Computed values

An ordered monolayer of the thiol C18H38S (R-SH → RS* + ½ H2, R = octadecyl) on clean Al(111) was studied in BEEF-vdW on rev-vdW-DF2 geometries (remark: not checked against measurements; a thicker slab binds a little more weakly; a small difference, which magnifies errors), where its incremental reaction energy per added molecule (3.63 → 4.15 nm⁻², negative if exothermic) equals -0.9 eV and its incremental reaction energy per added molecule (4.15 → 4.84 nm⁻², negative if exothermic) equals -0.6 eV.